Calculations on the (110) Ga2Co3Mn surface (Cmmm, #65) (outermost layer a half layer of Mn, subsurface Co) with DFT-r2SCAN yield a workfunction of 3.96 eV.
Calculations on the (10-11) Hf2YN3 surface (P-3m1, #164) (outermost layer N, subsurface Hf, N and Hf) with DFT-r2SCAN yield a workfunction of 3.26 eV.
With DFT-r2SCAN, we obtain for the (110) surface of AgGe2As3 (Cc) (ending in As over Ag and As) a workfunction of 4.83 eV.
With DFT-r2SCAN, we obtain for the (110) surface of MgNi3C (Pm-3m) (ending in half a plane of Ni over MgNiC) a workfunction of 4.43 eV.
With DFT-r2SCAN, we obtain for the (131) surface of MgSc5N6 (C2/m) (ending in MgSc5N6 over MgSc5N6) a workfunction of 4.55 eV.
Calculations on the (001) surface of La5Pt2O12 (C2/m) (ending in LaO2 over 2 O) with DFT-r2SCAN yield a workfunction of 4.59 eV.
With DFT-r2SCAN, we obtain for the (001) Pt2Ge3 surface (Pnma, #62) (outermost layer Ge, subsurface Ge and Ge) a workfunction of 4.65 eV.
Calculations on the (10-10) VPdS2 surface (P-6m2, #187) (outermost layer PdS2, subsurface V) with DFT-r2SCAN yield a workfunction of 5.84 eV.
With DFT-r2SCAN, we obtain for the (101) MgLaGe surface (P4/nmm, #129) (outermost layer La, subsurface Mg) a workfunction of 2.53 eV.
Calculations on the (101) Ga2In2IrCa surface (Pmma, #51) (outermost layer Ga, subsurface Ca) with DFT-r2SCAN yield a workfunction of 3.96 eV.
Calculations on the (001) PdSr2Sb2 surface (C2/m, #12) (outermost layer Sr, subsurface Sb) with r2SCAN+rVV10 yield a workfunction of 3.45 eV.
Calculations on the (013) RuTaSe4 surface (Pmn21, #31) (outermost layer Se, subsurface Se, TaSe2 (out of Ta2Se2), Se, RuSe, Ta, Se and Ru2Se) with r2SCAN+rVV10 yield a workfunction of 5.62 eV.
With DFT-r2SCAN, we obtain for the (103) Mn2YGe2 surface (I4/mmm, #139) (outermost layer Mn, subsurface Ge) a workfunction of 3.92 eV.
Calculations on the (0001) NbZr3C4 surface (R-3m, #166) (outermost layer a half layer of Nb, subsurface C) with DFT-r2SCAN yield a workfunction of 2.92 eV.
With DFT-r2SCAN, we obtain for the (110) TiAl3N4 surface (Pm-3m, #221) (outermost layer a half layer of Al2N2, subsurface AlTiN2) a workfunction of 2.99 eV.
With DFT-r2SCAN, we obtain for the (001) surface of EuNi2P4 (Fddd) (ending in half a plane of Eu over 2 P) a workfunction of 3.34 eV.